First-principles data

Within rev-vdW-DF2, RuAg2S2F4 (C2/m) is found to have a mean nearest-neighbour distance of S of 2.306 Å.
Within optPBE-vdW, a two-dimensional crystal of TaSnPt2Se8 (Pm, #6) (1-layer) is found to have a theoretical band gap of 0.00 eV.
Within r2SCAN+D3(BJ)-ATM, a neutral Zn vacancy defect (VZn) (8-fold site) in SrMg6Zn4 (P-6m2, #187) (33-site supercell, all Δμ = 0 relative to the elemental phases) is found to have an E_form of 1.18 eV.
Within DFT-r2SCAN, BaPd2Zn2 (Fmmm, #69) is found to have a compression modulus of 62 GPa.
Mn4GeS8 (R-3m, #166) was studied in DFT-r2SCAN, where its cell parameter a equals 6.942 Å and its unit cell dimension c equals 17.89 Å.
Substitutional Co on the Sn site (CoSn) in chalcopyrite CdSnAs2 (1 out of 8) was studied in DFT-PBEsol, where its theoretical HOMO-LUMO gap equals 0.000 eV.
a (1 1 0)-oriented LaNbO4 surface (Cmc2_1, #36) (7.6-Å-thick slab) was studied in MACE-MPA-0 (machine-learned potential), where its surface energy per unit area equals 0.82 J m⁻².
Neutral Ta on the W site (TaW) in TaWMoSi6 (I4mm, #107) (36-atom simulation cell) was studied in r2SCAN+SOC, where its DOS within ~0.4 eV of EF equals 0.205 states/eV per atom.
The (110) surface of Ti2Pd3 (Cmcm) (13.3 Å film) was studied in DFT-r2SCAN, where its workfunction equals 3.95 eV.
Within DFT-HSE06, Hf3RhCo2Al3 (P31m, #157) is found to have a DOS within ~0.4 eV of EF of 0.470 states/eV per atom.
Within PBEsol+SOC, a (0 0 1)-oriented MnCoPt2Ni2 surface (P2/m, #10) (19.0-Å-thick slab) is found to have a net magnetization of 1.19 μB/atom.
half-Heusler TiRhSb was studied in BEEF-vdW, where its compression modulus equals 135 GPa.
Ag3Al7 (C2/m, #12) was studied in r2SCAN-L, where its DOS within ~0.2 eV of EF equals 0.321 states/eV per atom.
a (1 0 1)-oriented MgGa2Te4 surface (I-42m, #121) (10.7-Å-thick slab) was studied in DFT-PBEsol, where its electron affinity χ equals 4.15 eV.
Substitutional W on the Ca site (WCa) in fluorite CaF2 (1 out of 8) was studied in evGW0@r2SCAN, where its theoretical max. energy gap near EF equals 4.870 eV and its theoretical HOMO-LUMO gap equals 3.710 eV. When undoped CaF2 (fluorite, Fm-3m) is measured, the band gap is 12.11 eV (298 K).
Within DFT-PBEsol, a neutral Sc vacancy defect (VSc) (site 1 of 2) in Sc3HfPt12 (P4/mmm, #123) (32-site supercell, all Δμ = 0 relative to the elemental phases) is found to have an E_form of 5.63 eV.
A neutral Sn vacancy defect (VSn) (site 3 of 3) in Pb4Sn3S4Se3 (Cm, #8) (42-atom simulation cell) was studied in DFT-HSE06, where its average outward displacement of the defect's nearest neighbors equals 0.093 Å and its maximum host-atom displacement equals 0.340 Å.
Mg3HfZr2Ni3 (Amm2, #38) was studied in r2SCAN+rVV10, where its DOS within ~0.4 eV of EF equals 0.788 states/eV per atom and its ΔE_mix vs. P-62m MgZrNi and P-62m MgHfNi equals 0.153 meV atom⁻¹.
Zr3Ni4BiAsSb2 (I222) was studied in DFT-PBEsol, where its formation enthalpy equals -0.62 eV atom⁻¹.
Substitutional Ta on the Mo site (TaMo) in A15 Mo3Ir (8.33% Ta doping) was studied in DFT-r2SCAN, where its cell parameter a equals 4.982 Å, its mean dopant-site bond length (CN = 14) equals 2.905 Å and its relative variation of the volume per atom equals 0.868 %.
Within DFT-PBEsol, NiTi (P2_1/m, #11) (remark: doubtful: it relaxed to a cell whose proportions differ from the given one's by over 8%) is found to have a DOS within ~0.2 eV of EF of 0.689 states/eV per atom and an average vF of 2.096 10⁵ m/s.
Li2BaMnV2O8 (P-3, #147) was studied in DD-r2SCANH, where its theoretical max. energy gap near EF equals 4.666 eV, its theoretical HOMO-LUMO gap equals 4.666 eV and its largest single-site spin moment (m_max) equals 4.468 μ_B.
Neutral Al on the Rh site (AlRh) in RhCu2Al3 (P-3m1, #164) (36-site supercell, all Δμ = 0 relative to the elemental phases) was studied in DFT-HSE06 (remark: doubtful: it includes the strain energy of another functional's geometry), where its E_form equals 3.55 eV.
Within DFT-HSE06, substitutional Co on the Ag site (CoAg) (site 1 of 3) in Y3Ag4InS8 (C2/m, #12) (1 out of 8) (remark: doubtful) is found to have a theoretical max. energy gap near EF of 1.218 eV and a net spin magnetisation per cell of 2 μ_B.